First-principles data

We ran GGA-PBEsol on the band of the Si-O stretch of O bonded to Hf and Si (mixed with the Hf-O stretch of O bonded to Hf and Si; one mode per cell) at the reacting site before the step Hf-O-H* + AlMe3 → Hf-O-AlMe2* + CH4 (earlier: HfCl4 binds at O-H and loses Cl as HCl, then H2O replaces the grafted group's Cl with OH, releasing HCl (three times)) on (101) surface of α-cristobalite SiO2 with 4.9 Q³ silanols/nm² (1.6 nm² cell) and found that its mean length of the stretching bonds is 1.619 Å.